Calculated properties

Formula  Space group  Case  Method  Distance between Ru and its nearest neighbor O in the +3 charge state [Å]  Ru off-site displacement, q = +3 [Å]  Distance between Ru and its nearest neighbor O in the +2 charge state [Å]  Ru off-site displacement, q = +2 [Å]  Distance between Ru and its nearest neighbor O in the +1 charge state [Å]  Ru off-site displacement, q = +1 [Å]
monoclinic zirconium(IV) oxide  P2₁/c  Ru_Zr defect  HSE06 hybrid DFT  1.80  0.07  1.85  0.04  1.86  0.26